Calculated properties

1. monoclinic HfO₂, S-Sn pair (S_O–Sn_Hf), charge -1, spin 1/2, on the O site with 3 Hf at a mean 2.08 Å, about C1 symmetry, nucleus: O with 3 Hf at 2.07 to 2.12 Å, 5.01 Å from the atom with the most spin: PBEsol on HSE06 geometries (remark: this charge is never the stable one) isotropic ¹⁷O hyperfine constant A_iso -9.73 MHz, anisotropic ¹⁷O hyperfine coupling constant b (A∥ = a + 2b) -3.89 MHz, net spin within the atom's Voronoi cell 0.029 electrons
2. monoclinic O₂Zr in P2₁/c, No. 14, Cl-Mg pair (Cl_O–Mg_Zr), charge 0, spin 1/2, on the O site with 3 Zr at a mean 2.09 Å, about C1 symmetry, nucleus: O with 3 Zr at 2.06 to 2.17 Å, 2.56 Å from the atom with the most spin: r2SCAN on HSE06 geometries (remark: this charge is never the stable one; in a test radical the isotropic part was over 25% off the all-electron value) isotropic ¹⁷O hyperfine constant A_iso -19.5 MHz, anisotropic ¹⁷O hyperfine coupling constant b (A∥ = a + 2b) -17.0 MHz
3. anatase TiO2 in I41/amd, vanadium (V, which isn't a vacancy) on Ti's site, charge +2, spin 1/2, about C1 symmetry, nucleus: O with 3 Ti at 1.91 to 2.00 Å, 2.72 Å from the atom with the most spin, mean of 2 alike: DD-PBE0 on HSE06 geometries (remark: a lower, rearranged state exists) isotropic ¹⁷O hyperfine constant A_iso -8.08 MHz, anisotropic ¹⁷O hyperfine coupling constant b (A∥ = a + 2b) -7.15 MHz, net spin within the atom's Voronoi cell 0.042 electrons
4. MgO, Cu-for-Mg substitution (Cu_Mg), charge 0, spin 1/2, about D4h symmetry, nucleus: O with 1 Cu at 2.03 Å and 5 Mg at 2.11 to 2.17 Å, 2.03 Å from the atom with the most spin, mean of 2 alike: PBEsol on HSE06 geometries isotropic ¹⁷O hyperfine constant A_iso -36.3 MHz, anisotropic ¹⁷O hyperfine coupling constant b (A∥ = a + 2b) -17.9 MHz, ¹⁷O quadrupole coupling constant -3.42 MHz, net spin within the atom's Voronoi cell 0.108 electrons
5. α-Al₂O₃, Ni-for-Al substitution (Ni_Al), charge -1, spin 1, about C3 symmetry, nucleus: O with 4 Al at 1.83 to 2.01 Å, 4.2 Å from the atom with the most spin, mean of 3 alike: DD-PBE0 on HSE06 geometries isotropic ¹⁷O hyperfine constant A_iso -0.88 MHz, anisotropic ¹⁷O hyperfine coupling constant b (A∥ = a + 2b) -0.24 MHz, ¹⁷O quadrupole coupling constant 2.30 MHz, net spin within the atom's Voronoi cell 0.002 electrons
6. OZn, Pd-for-Zn substitution (Pd_Zn), charge +1, spin 3/2, about C3v symmetry, nucleus: O with 4 Zn at 1.95 to 1.98 Å, 4.99 Å from the atom with the most spin, mean of 6 alike: DD-PBE0 on HSE06 geometries isotropic ¹⁷O hyperfine constant A_iso -0.75 MHz, anisotropic ¹⁷O hyperfine coupling constant b (A∥ = a + 2b) -0.54 MHz, ¹⁷O quadrupole coupling constant -0.27 MHz, net spin within the atom's Voronoi cell 0.008 electrons
7. hexagonal La₂O₃, Y-O pair (Y_La–Oᵢ), charge -1, spin 1/2, about Cs symmetry, nucleus: O with 1 O at 2.09 Å, 1 Y at 2.17 Å and 2 La at 2.39 Å, part of the defect and with the most spin: DFT-HSE06 (remark: this charge is never the stable one) isotropic ¹⁷O hyperfine constant A_iso -92.0 MHz, anisotropic ¹⁷O hyperfine coupling constant b (A∥ = a + 2b) -85.5 MHz, ¹⁷O quadrupole coupling constant -8.85 MHz, ηQ 0.09, net spin within the atom's Voronoi cell 0.540 electrons, s-projected spin magnetization within the atom's PAW sphere 0.015 electrons
8. cubic O₃Y₂ in Ia3̄, No. 206, Al-vacancy pair (Al_Y–V_O), charge +1, spin 1/2, on the Y site with 6 O at a mean 2.28 Å, about C1 symmetry, nucleus: O with 4 Y at 2.20 to 2.36 Å, 6.09 Å from the atom with the most spin: r2SCAN on HSE06 geometries (remark: in a test radical the isotropic part was over 25% off the all-electron value) isotropic ¹⁷O hyperfine constant A_iso -11.3 MHz, anisotropic ¹⁷O hyperfine coupling constant b (A∥ = a + 2b) -1.54 MHz